Task: estimate the PET-OMat-S (machine-learned potential) result for InGa3Al2N6 (P-4m2) (-2.25% biaxial strain in the (110) plane, other dimensions held).
Answer: strain energy per atom 14.80 meV per atom and average in-plane stress (tensile positive) -9.207 GPa

Task: estimate the HSE06@PBE result for RbTlBi2O4 (C2) (+1% uniaxial strain along [100]).
Answer: calculated minimum direct energy gap 3.213 eV

Task: estimate the PBEsol result for ScInO3 (R32) (+1.6% uniaxial strain along [11-20]).
Answer: average transverse strain -0.554 %

Task: estimate the PBEsol result for Mn2HgTe3 (I-4m2) (no spin).
Answer: lattice parameter a 4.112 angstrom, crystallographic density Dx 7.258 g/cm3 and nearest-neighbor distance averaged over all atoms 2.519 angstrom

Q: What does PBE give for ilmenite-type LiTaO3?
A: The lowest zone-centre optic mode frequency (negative when imaginary) is 115.7 1/cm.

Q: What does PBEsol give for Sn3SiC4 (P-43m)?
A: The calculated minimum direct energy gap is 1.712 eV.

Q: What does Tersoff (force field) give for SiGe (P3m1) (-1% uniaxial strain along [1-100])?
A: The volume per atom is 21.2 Å3/atom.

Task: estimate the PBE result for Ga2AlPAs2 (Imm2) (+2.4% uniaxial strain along [001]).
Answer: volume per atom 22.9 Å3/atom

Task: estimate the PBEsol result for Ag (I4/mmm) (remark: doubtful: the cell is unstable against strain in DFT).
Answer: C11 109.3 GPa, C12 126.5 GPa, C13 113.5 GPa, C33 136.6 GPa and C44 69.14 GPa

Task: estimate the PBEsol result for La3RuAl2O9 (P4/mmm) (remark: doubtful).
Answer: maximum local spin moment 0.170 μ_B

Task: estimate the AM05 result for SnGeSi6 (R3m) (+3.6% biaxial strain in the (0001) plane) (remark: doubtful: the gap is so narrow that the bands may be crossed or inverted).
Answer: calculated minimum direct energy gap 0.312 eV

Task: estimate the WC result for W.
Answer: N(E) within ~0.2 eV of EF 0.456 states/eV per atom and average vF 8.261 10⁵ m/s

Q: What does rev-vdW-DF2 give for Sn2ZrTiO6 (Pmm2) (+1.5% uniaxial strain along [010]) (remark: doubtful)?
A: The hole effective mass (harmonic mean over directions) is 0.513 mₑ.

Q: What does PBE give for SrPbTi2O6 (P4/mmm) (-2.4% biaxial strain in the (001) plane)?
A: The calculated minimum direct energy gap is 1.977 eV.

Q: What does PBE+U give for NaCaVO4 (Cmcm)?
A: The maximum local spin moment is 0.000 μ_B.

Experiment gives FeSi (phase not stated) a saturation moment per atom of 0.1 μB (5 K, disordered alloy, per Fe atom, magnetisation measurements).
Task: estimate the PBEsol result for FeSi (P6_3/mmc) (started as wurtzite).
Answer: net spin moment 0.65 μB/atom

In the lab, unstrained Si (Fd-3m) shows a smallest direct gap of 3.4 eV (300 K).
Task: estimate the GW (G₀W₀@PBE) result for lonsdaleite Si (-0.5% uniaxial strain along [1-100]).
Answer: calculated minimum direct energy gap 1.644 eV

Q: What does LDA give for chalcopyrite CdGeAs2 (I-42d) (+0.75% biaxial strain in the (001) plane)?
A: The strain energy per atom is 0.722 meV per atom and the average in-plane stress (tensile positive) is 0.628 GPa.

Q: What does SevenNet-l3i5 (machine-learned potential) give for Sr2ZrTiO6 (Pmm2)?
A: The volume per atom is 13.8 Å3/atom.

Task: estimate the r2SCAN result for SrTiO3 (Amm2) (remark: doubtful: it includes the strain energy of another functional's geometry).
Answer: total energy with respect to the R3m structure 0.50 meV per atom

Task: estimate the PBEsol result for In3AlN4 (P3m1).
Answer: C33 274.5 GPa, C44 52.28 GPa, ν (Hill average) 0.318, Vickers hardness predicted by an empirical model 9.245 GPa, polycrystalline P-wave velocity 6.062 km/s and S-wave velocity of the polycrystalline material 3.130 km/s

Task: estimate the PBEsol result for GePbCSn (P3m1) (remark: doubtful).
Answer: N(E) within ~0.4 eV of EF 0.344 states/eV per atom

Q: What does PBEsol give for an atomically thin sheet of Sn5S9Se (+3% biaxial strain in its plane)?
A: The hole effective mass (harmonic mean over directions) is 0.474 mₑ, the strain energy per atom is 17.97 meV per atom and the avg. in-plane σ2D (tension > 0) is 2.359 N/m.

Q: What does EAM (force field) give for Zr2FeCu3 (R-3m)?
A: The arithmetic mean of the Voigt and Reuss shear moduli is 65.81 GPa, the isotropic Young's modulus in the Voigt–Reuss–Hill (VRH) scheme is 171.8 GPa, the C11 is 259.3 GPa, the C12 is 107.2 GPa, the C13 is 89.52 GPa and the C33 is 238.3 GPa.

Q: What does r2SCAN give for Sc2InAl3N6 (Cm) (-4.5% biaxial strain in the (001) plane)?
A: The strain energy per atom is 57.05 meV per atom and the average in-plane stress (tensile positive) is -17.93 GPa.

Q: What does PBEsol give for Cd2SeTe (P-4m2)?
A: The arithmetic mean of the Voigt and Reuss shear moduli is 14.50 GPa, the isotropic Young's modulus in the Voigt–Reuss–Hill (VRH) scheme is 39.40 GPa, the total energy with respect to the P3m1 structure is -6.07 meV per atom, the ν (Hill average) is 0.358 and the polycrystalline P-wave velocity is 3.379 km/s.

Q: What does LDA give for an atomically thin sheet of Bi2Se2Te (-1% biaxial strain in its plane)?
A: The valence band maximum below the vacuum level is 6.02 eV.

Q: What does optB88-vdW give for CdI2-type MgI2 (P-3m1) (+1.6% biaxial strain in the (0001) plane, other dimensions held)?
A: The calculated minimum direct energy gap is 3.414 eV.

Task: estimate the PBE0@PBE result for Sn3SiO8 (P2/m).
Answer: calculated energy gap 4.01 eV

Q: What does PET-OMAD-S+D3(BJ) (machine-learned potential) give for Bi2Sb2Se3STe2 (R3m)?
A: The volume per atom is 26.8 Å3/atom.

Q: What does PBEsol give for Sc3In2AlN6 (P3m1)?
A: The volume per atom is 11.2 Å3/atom.

Q: What does r2SCAN give for an atomically thin sheet of W2Se3S (+2% biaxial strain in its plane)?
A: The calculated energy gap is 1.44 eV.